formula, system, theory, static frequency of the softest superlattice mode at 500 K from SCPH using an interatomic potential corrected to PBEsol [cm-1], static SCPH frequency of the lowest cell-doubling mode at 500 K with a PBEsol-corrected potential [cm-1], static frequency of the lowest zone-centre optic mode at 500 K from SCPH using a potential corrected to PBEsol [cm-1], "static frequency of the lowest zone-center optical phonon, if polar, at 500 K (SCPH, PBEsol-corrected potential) [cm-1]", "degree of anharmonicity at 500 K with zero-point vibrations included, from SCPH using a PBEsol-corrected machine-learning potential", "volume per atom at 500 K (SCPH, PBEsol-corrected ML potential) [Å³/atom]"
cubic CsPbCl3, temperature: 500, "self-consistent phonons (a learned potential corrected by PBEsol, on DFT's structure as the potential relaxed it when warm)", -12, -12, 34, 34, 0.62, 36.47